Computed values

With r2SCAN, we obtain for RuNbO₄ (Pc) a maximum altermagnetic spin splitting of 0.45 eV, an avg. altermagnetic splitting ΔE_avg of 0.098 eV and an E(lowest non-altermagnetic order) − E(lowest altermagnetic order) of 0.0 meV per magnetic atom.

Calculations on Fe₄SiO₅(PO₄)F (I4̄m2) with r2SCAN+U yield a maximum altermagnetic spin splitting of 0.44 eV, an avg. altermagnetic splitting ΔE_avg of 0.167 eV and an E(lowest non-altermagnetic order) − E(lowest altermagnetic order) of 7.7 meV per magnetic atom.

Calculations on tungsten tetrachloride (Fdd2) with r2SCAN+U+rVV10 yield a maximum altermagnetic spin splitting of 0.27 eV, an avg. altermagnetic splitting ΔE_avg of 0.055 eV and an E(lowest non-altermagnetic order) − E(lowest altermagnetic order) of 4.1 meV per magnetic atom.

Calculations on MgCoH₃ (R3̄c) with r2SCAN yield a maximum altermagnetic spin splitting of 0.13 eV and an E(lowest non-altermagnetic order) − E(lowest altermagnetic order) of 204.5 meV per magnetic atom.

Calculations on NaPr₂RuO₆ (P2₁/c) with r2SCAN yield a maximum altermagnetic spin splitting of 0.12 eV, an avg. altermagnetic splitting ΔE_avg of 0.020 eV and an E(lowest non-altermagnetic order) − E(lowest altermagnetic order) of 0.2 meV per magnetic atom.

Calculations on Mn2O(SO4) (I41/amd) with r2SCAN+U yield a maximum altermagnetic spin splitting of 0.30 eV, an avg. altermagnetic splitting ΔE_avg of 0.059 eV and an E(lowest non-altermagnetic order) − E(lowest altermagnetic order) of 0.1 meV per magnetic atom.

With r2SCAN+rVV10, we obtain for Mn₂VS₃ (P6₃/mcm) a maximum altermagnetic spin splitting of 0.61 eV, an avg. altermagnetic splitting ΔE_avg of 0.048 eV and an E(lowest non-altermagnetic order) − E(lowest altermagnetic order) of 24.4 meV per magnetic atom.

With r2SCAN+U+rVV10, we obtain for Co₂CrBr₆ (Pnnm) a maximum altermagnetic spin splitting of 0.33 eV, an avg. altermagnetic splitting ΔE_avg of 0.107 eV and an E(lowest non-altermagnetic order) − E(lowest altermagnetic order) of 10.7 meV per magnetic atom.

Calculations on Cu₂Fe₂TeS₃ (C2) with r2SCAN yield a maximum altermagnetic spin splitting of 0.39 eV, an avg. altermagnetic splitting ΔE_avg of 0.083 eV and an E(lowest non-altermagnetic order) − E(lowest altermagnetic order) of 65.2 meV per magnetic atom.

Calculations on Ba2FeGe2O7 (P-421m) with r2SCAN+U yield a maximum altermagnetic spin splitting of 0.00 eV, an avg. altermagnetic splitting ΔE_avg of 0.000 eV and an E(lowest non-altermagnetic order) − E(lowest altermagnetic order) of 0.0 meV per magnetic atom.

With r2SCAN+U, we obtain for Sr2GdMoO6 (P21/c) a maximum altermagnetic spin splitting of 0.04 eV, an avg. altermagnetic splitting ΔE_avg of 0.014 eV and an E(lowest non-altermagnetic order) − E(lowest altermagnetic order) of -2.0 meV per magnetic atom.

With r2SCAN+U, we obtain for Mg₂Ni₄PtO₈ (I4/mmm) a maximum altermagnetic spin splitting of 0.48 eV, an avg. altermagnetic splitting ΔE_avg of 0.074 eV and an E(lowest non-altermagnetic order) − E(lowest altermagnetic order) of 30.6 meV per magnetic atom.